Computed values

Task: estimate the r2SCAN+rVV10 result for a surface W atom (bonded to H and 10 W, and to O of the adsorbate; 0.1 Å above the adsorbate-free surface's top heavy atom) beside the adsorbed product of the step OH* → O* + H* (earlier: OH is adsorbed alone) on clean W(110) surface (coverage 0.88 per nm²) (remark: the product may have lower forms).
Answer: d_W-H 1.92 Å, minimum W–W bond length 2.72 Å, maximum bond distance r_max(W–W) 3.15 Å and W–O(ads) bond length 2.09 Å